{"compound": "yttrium nickel borocarbide", "space_group": "#139", "system": "(100) surface plane, 7.0 Å thick film", "method": "LDA", "work function [eV]": 4.32}